Calculated properties

compound; space group; case; theory; remark; result
WMoN₂; P3m1; -; PET-MAD-S 1.6 (machine-learned potential); -; bulk modulus B_0 242 GPa
TiSnS₄; Imma; (110)-oriented surface, slab thickness = 5.1 Å; DFT-HSE06; -; calculated energy band gap 1.78 eV
BaAg₂S₂; P3̄m1; (112̄0)-oriented surface, slab thickness = 8.6 Å; r2SCAN+D4; doubtful: it includes the strain energy of another functional's geometry; surface energy 0.60 J/m^2
Mg₂SiGeO₆; Cm; neutral O self-interstitial, 30-atom cell, chemical potentials of the pure elements; TPSS; doubtful: it includes the strain energy of another functional's geometry; E_form 0.93 eV